Computed values

Task: estimate the DFT-r2SCAN result for V_O defect in the interface region of a-La2O3 on a-SiO2 (d = 3.3 Å from interface 2 into a-SiO2, local coordination 2 × Si) (remark: one site in one model; a metastable level in HSE06; a nearby site is lower; a lower state of another sort isn't counted; the same calculation in HSE06 missed its lab check).
Answer: trap energy ET − EV for the +2/+1 transition, with respect to the a-La2O3 valence band 0.83 eV